Calculated properties

We ran HSE06 fit to orders on Mg2FeOsO6 (#146) (transition: Curie) and found that its Curie temperature TC in the mean-field approximation (energy-mapping method, HSE06) is 676 K, its Curie-Weiss temperature from HSE06 energy mapping is -692 K, its width of the magnon spectrum from mapping HSE06 energies of magnetic orders onto a spin model is 109 meV and its spin stiffness D (HSE06, fit to magnetic orderings) is 677 meV Å².